We ran r²SCAN+rVV10 on a potassium interstitial defect in h-boron nitride in P6_3/mmc (remark: this charge state isn't settled) and found that its nearest-neighbour K–B distance, charge state 0 is 2.43 Å.